First-principles data

Q: What does r2SCAN+U shifted to the HSE06 gap give for braunite (Mn$_{7}$SiO$_{12}$)?
A: The refractive index for 589 nm light polarised normal to the c axis is 2.35 and the refractive index for 589 nm light polarised parallel to the c-axis is 2.67.

Q: What does r2SCAN shifted to the HSE06 gap give for Ce2 S4 Sr1 (I$\bar{4}$2d)?
A: The refractive index for 589 nm light polarised normal to the c axis is 2.40 and the refractive index for 589 nm light polarised parallel to the c-axis is 2.41.

Task: estimate the r2SCAN+rVV10 shifted to the HSE06 gap result for Cs2 Se4 Tl1 V1 (I$\bar{4}$2m).
Answer: refractive index for 589 nm light polarised normal to the c axis 2.52 and refractive index for 589 nm light polarised parallel to the c-axis 3.46

Q: What does r2SCAN+rVV10 shifted to the HSE06 gap give for Cl4 Cs1 Gd1 (P$\bar{1}$)?
A: The refractive index at 589 nm in a direction 28° from the b axis is 1.71, the refractive index for 589 nm light polarised at an angle of 39° to the a-axis is 1.73 and the refractive index (589 nm, nearly ⊥ ab plane) is 1.74.

Q: What does r2SCAN shifted to the HSE06 gap give for Ba1 N2 Si1 (Cmce)?
A: The real part of the refractive index for E ∥ a at 589 nm is 2.23, the refractive index at 589 nm for light polarized along b is 2.21 and the refractive index for 589 nm light polarised parallel to the c-axis is 2.23.

Task: estimate the r2SCAN+rVV10 shifted to the HSE06 gap result for AlSe (aluminum monoselenide) (P6$_{3}$mc).
Answer: refractive index for 589 nm light polarised normal to the c axis 2.74 and refractive index for 589 nm light polarised parallel to the c-axis 2.57

Task: estimate the r2SCAN shifted to the HSE06 gap result for Bi2 Na3 S6 Sb1 (C2/m).
Answer: RI at 589 nm (35° from the c axis) 3.12, refractive index for 589 nm light polarised at an angle of 50° to the a-axis 3.49 and refractive index at 589 nm for light polarized along b 3.49

When HgGa2S4 (I-4) is measured, the refractive index is 2.589 (at 632.8 nm, in the basal plane, 298 K) and the refractive index is 2.5979 (at 549.5 nm, along c, 298 K).
Q: What does r2SCAN shifted to the HSE06 gap give for defect chalcopyrite mercury thiogallate?
A: The refractive index for 589 nm light polarised normal to the c axis is 2.61 and the refractive index for 589 nm light polarised parallel to the c-axis is 2.56.